Simulation summary

* AgCuNiSn (#31): DFT (LDA) enthalpy of formation 0.01 eV per atom
* BiPTe2 (P3m1): r²SCAN+rVV10 enthalpy of formation 0.04 eV per atom
* Hg₂Sb₂Te₅ (#156), 29% unlike-species pairs, P3m1 ordering: DFT (LDA) (remark: doubtful: it includes the strain energy of another functional's geometry) enthalpy of formation -0.08 eV per atom
* Mg5Se4Te (I-4m2): PBEsol+D3(BJ) enthalpy of formation -1.08 eV per atom
* Hg₂SSe (#156): PET-OMat-S (machine-learned potential) enthalpy of formation -0.15 eV per atom
* ZrW₅N₆ (#162): DFT-PBE enthalpy of formation -0.37 eV per atom
* LiNbS₂ (#187): DFT-PBEsol enthalpy of formation -1.15 eV per atom
* Cr₂Cu₂C (#123): DFT (LDA) (remark: not the ground state; doubtful: it includes the strain energy of another functional's geometry) enthalpy of formation 0.62 eV per atom
* RuCo₂Ni (#156): DFT-PBE (remark: doubtful: it includes the strain energy of another functional's geometry) enthalpy of formation 0.13 eV per atom
* TaNiSi₂ (#139): DFT-PBE enthalpy of formation -0.18 eV per atom
* MoHfS₄ (#187): SevenNet-l3i5 (machine-learned potential) (remark: doubtful: it includes the strain energy of another functional's geometry) enthalpy of formation -1.05 eV per atom
* NaZnHCl2 (Pmmm): DFT-PBEsol enthalpy of formation -0.96 eV per atom